Simulation summary

PBEsol predicts that In2CuAgS4 (space group I-4) (at p = 4 GPa) has a theoretical band gap of 0.2 eV.
HSE06 gives HgMn4STe4 (space group R3m) (with the lattice vectors of Mg4HgSTe4) a theoretical band gap of 0.9 eV.
r²SCANh+SOC gives HP-Bi2O3 ((10-10) plane strained biaxially by +0.8%) a theoretical band gap of 2.7 eV. Experiment gives unstrained Bi2O3 (α, monoclinic, P21/c) a band gap of 2.8 eV.
LDA gives Cd4SSe2Te (space group P-4m2) a theoretical band gap of 0.3 eV.
PBEsol predicts that NbBiPb2O6 (space group C2/m) has a theoretical band gap of 1.7 eV.
HSEsol predicts that CoMo3 (space group Cmmm) has a theoretical band gap of 0.0 eV.
GW (G₀W₀@HSE06) gives AuBS2 (space group P2_1) a theoretical band gap of 1.8 eV.
HSE06+D3(BJ) gives P (space group Amm2) a theoretical band gap of 1.5 eV. In the lab, P (black phosphorus, Cmce) shows a band gap of 0.31 eV (single crystal, direct, bulk).
LDA gives InYGe2O7 (space group C2) ((001) plane strained biaxially by +2%) a theoretical band gap of 2.7 eV.
WC predicts that SnMnSr2O6 (space group I4/m) has a theoretical band gap of 0.7 eV.
optB88-vdW gives Ba4Zn5Bi (space group C2/m) a theoretical band gap of 0.0 eV.
HSE06 predicts that HfZnN2 (space group P3m1) (at p = 5 GPa) has a theoretical band gap of 3.4 eV.